Crystal & Symmetry & Functional & Remark & Result \\
\hline
trigonal AlBN$_2$ & P3m1, #156 & HSE06@PBE & - & calculated lowest direct band-gap energy E$_{dir}$ 5.762 eV \\
NbTiReWS8 & Pmm2 & PET-OMat-S (machine-learned potential) & doubtful: it includes the strain energy of another functional's geometry & formation energy -0.81 eV per atom \\